Compound & Symmetry & System & Method & Remark & Result \\
\hline
Hf$_{2}$Zr$_{4}$Si$_{3}$ & Amm2 & - & PET-MAD-S 1.6 (machine-learned potential) & - & energy of formation -0.77 eV/atom \\
Mg2SSe & I-42d & (110) surface, 8.2 Å film & PBEsol+D3 & - & theoretical smallest direct gap 3.100 eV \\
Ni$_{9}$Ag$_{2}$AuC$_{3}$ & P$\bar{3}$m1 & - & SevenNet-0 (machine-learned potential) & - & bulk modulus 179 GPa \\
Ti$_{3}$O$_{4}$ & I4/mmm & sulfur on the oxygen site (S$_\text{O}$) (4-fold site), 1 in every 20 substituted & r²SCAN+D3(BJ)-ATM & - & substitution energy 4.16 eV \\
alpha-cristobalite BeF$_{2}$ (001) surface & P4$_{1}$2$_{1}$2 & 6.6-Å-thick slab & GW (G0W0 from r²SCAN) & doubtful & theoretical band gap 12.64 eV \\
SrSbO$_{2}$Cl & Cmcm & - & HSE12 & - & theoretical smallest direct gap 4.568 eV \\
ordered ScAs$_{0.25}$Sb$_{0.75}$ & Cmmm & selenium on the antimony site (Se$_\text{Sb}$) (site 2 of 2), 1 in every 12 substituted & SG4 & - & density of states within about 0.4 eV of the Fermi level 0.238 states/eV per atom \\
ordered Cu$_{2}$ZnSi$_{0.5}$Ge$_{0.5}$Se$_{3}$Te & Pm & - & r2SCAN & - & energy of mixing from Cu2ZnSiSe3Te and Cu2ZnGeSe3Te in the Cm structure 0.788 meV/atom \\
Zr$_{2}$PtNiGe$_{4}$ & Pm & - & HSE12s & - & density of states within about 0.4 eV of the Fermi level 0.349 states/eV per atom \\
Sb$_{2}$OS$_{2}$ (110) surface & Cmc2$_{1}$ & 11.1-Å-thick slab & vdW-DF-cx & doubtful: it includes the strain energy of another functional's geometry & surface energy 0.66 J/m2 \\
Fe6SiGe2 & P-62m & - & PET-OMat-S (machine-learned potential) & - & elastic constant C44 59.15 GPa; Poisson's ratio (Hill average) 0.342; longitudinal speed of sound in a polycrystal 5.248 km/s; transverse speed of sound in a polycrystal 2.575 km/s; elastic Debye temperature 372.7 K \\
MgNiO$_{3}$ (0001) surface & R$\bar{3}$ & 13.5-Å-thick slab & HSE06 & - & electron affinity 5.32 eV \\